Calculated properties

crystal & space group & case & theory & remark & result \\
\hline
clean Re(0001) & - & ordered monolayer of the amine C6H7N (R-NH2 → RNH2*, R = phenyl) & BEEF-vdW on rev-vdW-DF2 geometries & not checked against measurements; a small difference, which magnifies errors; at one density or more, not every molecule is bonded to the surface; at one density or more, a ring has leant over, and binds through its carbons & reaction energy per additional molecule as coverage goes from 3.81 to 4.36 nm⁻² (negative if favourable) -1.3 eV \\
gaseous Se(NMe2)2 & - & name: bis(dimethylamido)selenium & binary-encounter-Bethe (BEB) theory on G0W0 levels//ωB97X-D3(BJ) & not checked against measurements & electron-impact ionization rate constant (Maxwellian EEDF, T$_{e}$ = 2 eV) 9.6e-16 m³/s; electron-impact ionization rate constant (Maxwellian EEDF, T$_{e}$ = 3 eV) 6.2e-15 m³/s; electron-impact ionization rate constant (Maxwellian EEDF, T$_{e}$ = 5 eV) 3.4e-14 m³/s; electron-impact ionization rate constant (Maxwellian EEDF, T$_{e}$ = 10 eV) 1.6e-13 m³/s \\
clean Mo(110) & - & band of the C-H stretch of CH3 bonded to N (the lower in wavenumber of 2 such; 2 modes per cell) at the reacting site before the step NMe2* → MeN=CH2* + H* (earlier: NMe2 is adsorbed alone), 1.1 nm² cell & DFT-PBEsol & such values missed their lab check in r2SCAN+rVV10 & ω$_{harm}$ (intensity-weighted mean) 2746 1/cm \\
monoclinic HfO$_{2}$(001) sandwiched between Ti$_{3}$AlC(001) electrodes & - & O atom (bonded to 3 Hf at 2.01 to 2.22 Å; 2.5 Å from the defect's centre; 4.9 Å into the monoclinic HfO2(001) from the electrode's outer plane) at F on O's site (2.7 Å into the monoclinic HfO2(001) from the electrode's outer plane) in a stack & r2SCAN ΔSCF & atoms' shifts narrowly missed their lab check; one small model of the interface; atoms move off their sites; the stack's own moments are left out & O 1s core-level shift (CLS) referenced to the same atom in the defect-free cell -0.35 eV \\
Si-O bond breaking by HF$_{2}$⁻(aq) in SiO$_{2}$ modeled as a Si(OSiH$_{3}$)F$_{2}$-OSiH$_{3}$ cluster & - & 1 further explicit water, etchant at 1 mol/L, associative path & r2SCAN-D4/SMD//B3LYP-D4 & this method missed its lab check; the change with temperature is unreliable; with so few waters the barrier may be far off & per-bond log10 TST rate (rate in s⁻¹) for 1 M etchant at T = 80 °C 6.8 \\
Si(001)/SiO$_{2}$/Hf$_{0.5}$Zr$_{0.5}$O$_{2}$ stack & - & Si atom (bonded to 4 O at 1.59 to 1.62 Å; 3.5 Å from the defect's centre; 1.7 Å into the amorphous SiO2 from the SiO2/Hf0.5Zr0.5O2 interface nearest the channel's lower face) at an O vacancy (charge +2; 0.9 Å into the amorphous Hf0.5Zr0.5O2 from the SiO2/Hf0.5Zr0.5O2 interface nearest the channel's lower face) in a stack & DFT-HSE06 & one small model of the interface; includes a wider rearrangement of the stack; atoms move off their sites & silicon partial atomic charge (IAO scheme, ground state) 1.78 e \\
amorphous In-Ga-Zn oxide (In:Ga:Zn = 2:3:1) & - & In atom (bonded to 5 O at 2.05 to 2.25 Å), defect-free, quenched sample 5 & DFT-r2SCAN & such values missed their lab check, which had only other elements; a learned potential made the glass; the sign means little, as η is near 1 & ¹¹⁵In nuclear quadrupole coupling constant (C_Q) 182 MHz; η (EFG) 0.97 \\
W vacancy near the amorphous HfO$_{2}$/monolayer WSe$_{2}$ interface & - & 3.2 Å into the monolayer WSe2 from interface 2, at a site bonded to 6 Se & HSE06+D3(BJ) & one site in one model; the carrier is trapped on other atoms nearby; not converged with the cell's size; this method missed its lab check & vertical level for charge -3 → -4 above the VBM of monolayer WSe$_{2}$ 1.78 eV; ionic relaxation energy in charge state -4 after a vertical transition from charge state -3 0.41 eV; vertical level for charge -4 → -3 above the VBM of monolayer WSe$_{2}$ 1.31 eV; ionic relaxation energy in charge state -3 after a vertical transition from charge state -4 0.06 eV; ΔQ (-3/-4) 3.2 amu^½ Å \\
bare Cu(111) & - & surface Cu atom (bonded to 9 Cu, and to As of the adsorbate; 0.1 Å above the adsorbate-free surface's top heavy atom) beside intact adsorbed As(NMe2)3, coverage 1.14 per nm² & r2SCAN+rVV10 & - & shortest Cu–Cu bond length 2.51 angstrom; max. Cu-Cu bond distance 2.60 angstrom; copper–arsenic bond distance to the adsorbate 2.34 angstrom \\
aluminum nitride (AlN) & - & complex formed by a hydrogen interstitial and a substitutional calcium impurity at the aluminum site, charge -1, spin 1/2, about Cs symmetry, nucleus: N with 3 Al at 1.82 to 1.85 Å and 1 Ca at 2.21 Å, 2.13 Å from the atom with the most spin, mean of 2 alike & DFT-HSE06 & this charge is never the stable one & smallest-magnitude principal value of the ¹⁴N hyperfine tensor 11.4 MHz; principal component of A(¹⁴N) with the second-largest magnitude 11.4 MHz; principal ¹⁴N hyperfine coupling constant of largest magnitude 29.4 MHz; core spin-polarisation contribution to the ¹⁴N Fermi contact term -5.71 MHz \\
rhombohedral barium titanate & R3m & substitutional erbium impurity at the barium site & DD-RSH-CAM & - & nearest-neighbour distance d$_{NN}$ of Er (neighbour: O), charge +1 2.26 angstrom; Δr(Er) from the lattice site, q = +1 0.51 angstrom; nearest-neighbour distance d$_{NN}$ of Er (neighbour: O), charge 0 2.26 angstrom; Δr(Er) from the lattice site, q = 0 0.56 angstrom \\
α-cristobalite SiO$_{2}$(101) surface with 4.9 single silanol groups/nm² & - & reaction O-WCl5* + H2O → O-WCl4(OH)* + HCl (co-reactant's ligand exchange; following O-H* + WCl6 → O-WCl5* + HCl; the grafted W is bonded to one O of the surface), 1.63 nm² cell & HSE06-D3(BJ)//r2SCAN+rVV10 & r2SCAN+rVV10 missed its lab check on barriers & transition-state energy above the adsorbed reactants 1.30 eV; ΔE‡ relative to separated reactants 0.53 eV; ΔE‡_rev (adsorbed products → TS) 0.96 eV \\
a-InGaO (In:Ga = 2:1) & - & O atom (bonded to 2 In and 2 Ga; 3.43 Å from the defect) at an O vacancy (charge +2; the missing O was bonded to 2 In and 1 Ga; nearest metals In at 2.2 Å, In at 2.2 Å, Ga at 2.9 Å, In at 3.1 Å and Ga at 3.2 Å) & DFT-r2SCAN & such values missed their lab check; a learned potential made the glass; the sign means little, as η is near 1 & ¹⁷O NMR quadrupolar coupling parameter C_Q 1.88 MHz; η (EFG) 0.99 \\
gaseous GeHI3 & - & name: triiodogermane & binary-encounter-Bethe (BEB) theory on G0W0 levels//ωB97X-D3(BJ) & this method missed its lab check & peak electron-impact total ionization cross section (TICS) 20.5 Å² \\
platinum dialuminide (PtAl$_{2}$) & Fm$\bar{3}$m & substitutional magnesium impurity at the aluminum site, rich limits set by the pure elements or spontaneous vacancies, ignoring other compounds & RPBE on r2SCAN geometries & not checked against measurements & dissolution energy of Mg from bulk Mg (Pt-rich) -0.85 eV; dissolution energy of Mg from bulk Mg (Al-rich) 0.47 eV \\
iridium monosilicide (IrSi) & Pnma & MnP-type structure, axes b < a < c, in shear on (100) along [010], other stresses relaxed & DFT-r2SCAN & - & shear component of the Cauchy stress at an imposed shear strain of 17.5% 8.18 GPa \\
clean Ru(0001) & - & band of the symmetric Ru-F stretch of F bonded to three Ru (3 modes per cell) at the reacting site after the step WF4* → WF3* + F* (earlier: WF6 dissociates at its bond to F, then the fragment gives F to the face), 1.0 nm² cell & DFT-PBEsol & the product may have lower forms & average length of the stretching bonds 2.228 angstrom \\
the aqueous cleavage of the Si-H bond of SiH2(NH2)-H (a cluster model of hydrogen-rich nitride or polysilazane) by OH⁻ & - & 3 further explicit waters, etchant at 1 mol/L, associative path & PBE0-D3(BJ)/SMD//B3LYP-D4 & this method missed its lab check & free energy of the pre-reaction complex with respect to the isolated reactants at 25 °C 27.2 kJ/mol; first transition-state free energy referenced to the reactants at infinite separation (silicon–oxygen bond formation, 25 °C) 44.7 kJ/mol; Gibbs free energy of the first intermediate (adduct) relative to the separated reactants at 25 °C 22.2 kJ/mol; relative Gibbs energy of TS2 (hydrogen transfer, 25 °C, separated reactants as zero) 33.8 kJ/mol; relative free energy at 25 °C of the adduct formed as the second intermediate, with the sum of the isolated reactants set to zero 10.0 kJ/mol; G(TS3, Si-O forming) − G(separated reactants) at 25 °C 44.1 kJ/mol \\
gaseous ScCl3(NCMe) & - & name: (acetonitrile)trichloroscandium & ωB97M-V//ωB97X-D3(BJ) & - & RMS radius of the excess-electron orbital in the rearranged anion 1.8 angstrom \\
bare cubic TaN(100), distorted & - & surface N atom (bonded to 2 Ta, and to Si of the adsorbate; 1.2 Å above the adsorbate-free surface's top heavy atom) beside reacted SiCl2 (split into ClSi (on N and Ta) and Cl (on Ta)), coverage 0.65 per nm² & r2SCAN+rVV10 & the thin slab distorts; the surface is metastable, as it has a lower form; includes a rearrangement of the slab; other products may be lower & shortest N–Ta bond length 2.04 angstrom; maximum bond distance r$_{max}$(N–Ta) 2.26 angstrom; nitrogen–silicon bond distance to the adsorbate 1.72 angstrom \\
hydroxylated α-Al$_{2}$O$_{3}$(0001) termination with 15.3 μ-OH/nm² & - & N atom (in a molecule with no bond to the surface; bonded to 2 C and Si; accepting an H bond from O) of intact adsorbed trimethyl(pyrrolidino)silane, coverage 0.73 per nm² & PBEsol ΔSCF on r2SCAN+rVV10 geometries & not checked against measurements & core-level N 1s binding-energy shift (relative to N bonded to 2 C and Si in gaseous SiMe3(NC4H8)) -0.57 eV \\
a-InGaZnO (In:Ga:Zn = 4:1:1) & - & O atom (bonded to 2 In and 1 Ga; 3.02 Å from the defect) at an O vacancy holding two H (charge 0; as two H on metals; the missing O was bonded to 3 In and 1 Zn; nearest metals In at 2.2 Å, Zn at 2.2 Å, In at 2.3 Å, In at 2.5 Å and Ga at 3.2 Å) & DFT-r2SCAN & such values missed their lab check; a learned potential made the glass & ¹⁷O NMR quadrupolar coupling parameter C_Q 4.49 MHz; η (EFG) 0.33 \\
zirconium silicate (ZrSiO$_{4}$) & I4$_{1}$/amd & complex formed by a substitutional phosphorus impurity at the silicon site and a substitutional fluorine impurity at the oxygen site, charge -1, spin 1/2, about C1 symmetry, nucleus: Zr with 1 F at 2.10 Å and 7 O at 2.17 to 2.33 Å, 3.47 Å from the atom with the most spin & DFT-HSE06 & not checked against measurements; this charge is never the stable one & C$_{Q}$(⁹¹Zr) -33.1 MHz; quadrupole asymmetry parameter 0.83 \\
Ga$_{2}$O$_{3}$ glass & - & one N2 molecule, at one cell's bottleneck, in a ring of 5 Ga and 5 O atoms, centred 1.44 Å from the nearest atom of the undisturbed glass, closest contact N to Ga 2.26 Å, at the transition state & r2SCAN+rVV10 & a learned potential made the glass; bonds of the glass change; for the intact gas, which may also react with the glass; a lower path may be missing & rigid-host harmonic ω$_{max}$ of the guest 2360 1/cm; 2nd highest harmonic frequency of the guest (host atoms fixed) 410 1/cm; ω$_{harm}$ of the guest (3rd highest mode, fixed host) 340 1/cm; harmonic vibrational frequency of the guest's 4th highest mode with the glass atoms frozen 310 1/cm; harmonic vibrational frequency of the guest's 5th highest mode with the glass atoms frozen 210 1/cm \\
the reaction AlCl3* → AlCl2* + Cl* on Al-terminated RuAl(100) precovered with 2.5 Me-amd per nm² & - & 1.61 nm² cell, Me-amd: N,N'-dimethylacetamidinate & harmonic transition-state theory on optB88-vdW//rev-vdW-DF2 & the same calculation in rev-vdW-DF2 missed its lab check on clean surfaces' barriers; the barrier may be too high, as the path starts above the reactants' lowest state; the saddle has no imaginary mode on a rigid slab; may be too fast, as any rise to the separated fragments isn't counted & common logarithm of the reaction probability per surface collision from the gas phase at 300 °C, layer blocking not included 0.0 \\
reaction Rh(C2H4)2(acac)* → Rh(CH3C(O)CHC(CH2)O)(C2H4)2* + H* on Rh(211) precovered with 1.7 acac per nm² & - & 1.78 nm² cell, acac: acetylacetonate & r2SCAN+rVV10//rev-vdW-DF2 & the same calculation in rev-vdW-DF2 missed its lab check on clean surfaces' barriers; any barrier to entering the layer is left out; the slab's lower magnetic state isn't used & E$_{TS}$ − E(gas-phase reactant) -1.31 eV \\
reaction SiH$_{2}$Cl$_{2}$* → SiH$_{2}$Cl* + Cl* on Ni/Si-terminated NiSi(111) with 1.9 dmap (1-dimethylamino-2-propoxide) per nm² preadsorbed & - & 1.54 nm² cell, dmap: 1-dimethylamino-2-propoxide & rev-vdW-DF2 & this method missed its lab check on clean surfaces' barriers; the layer has a lower arrangement that the search missed; the barrier may be too high, as the path starts above the reactants' lowest state; only an estimate, as no saddle converged; the clean surface's cell may differ in width; the clean surface's value is doubtful; it binds differently on the clean surface & TS energy shift, covered minus clean surface, gas-referenced 0.27 eV \\
amorphous In-Ga-Zn oxide (In:Ga:Zn = 5:1:6) & - & In atom (bonded to 6 O; 2.55 Å from the defect) at interstitial H (charge +1; as a hydroxyl; nearest metals Zn at 2.4 Å, In at 2.5 Å, In at 2.6 Å, In at 2.7 Å and In at 3.0 Å) & DFT-r2SCAN & such values missed their lab check, which had only other elements; a learned potential made the glass; the structure isn't a minimum in HSE06; the sign means little, as η is near 1 & ¹¹⁵In nuclear quadrupole coupling constant (C_Q) -114 MHz; η (EFG) 0.90 \\
gas-phase dissociative ionization e⁻ + La(NHMe)3 → La(NHMe)2⁺ (rearranged) + NHMe + 2 e⁻ & - & - & r2SCAN-D4//ωB97X-D3(BJ) & not checked against measurements & reaction threshold energy from thermochemistry at 0 K 8.08 eV \\
CH$_{3}$CCH* → CH$_{3}$CC* + H* on Co/Si-terminated CoSi$_{2}$(110) & - & - & optB88-vdW//rev-vdW-DF2 & the same calculation in rev-vdW-DF2 missed its lab check & activation barrier relative to the adsorbed reactant 1.83 eV; E$_{TS}$ − E(gas-phase reactant) -0.61 eV \\
β-Si$_{3}$N$_{4}$(0001) surface with 6.0 NH$_{2}$ and 6.0 NH groups per nm² & - & C atom (in a molecule with no bond to the surface; bonded to 2 H, N and C; C-N 1.46 Å, C-C 1.53 Å; one of 5 alike) of intact adsorbed Ta(NtBu)(NEt2)3, coverage 0.67 per nm² & PBEsol ΔSCF on r2SCAN+rVV10 geometries & its lab check passed, but had no case like this & C 1s core-level binding energy (CLBE, from the surface's pre-adsorption vacuum level, aligned to one measured peak) 290.23 eV \\
wurtzite GaN & P63mc & Ca on Ga's site next to interstitial Li, charge 0, atom: N with 1 Li at 1.85 Å, 3 Ga at 1.93 to 1.94 Å and 1 Ca at 2.23 Å, 1.9 Å from the defect & DFT-r2SCAN & - & net Bader charge on N in the ground state -1.72 e; Δq$_{Bader}$(N) relative to the pristine bulk -0.11 e \\